DFT results

Formula, Symmetry, Case, Method, "κ_L along c at 300 K (HSE06, phonon BTE) [W/mK]"
Li2O2Pt, Immm, temperature: 300, hybrid DFT (HSE06), 9.69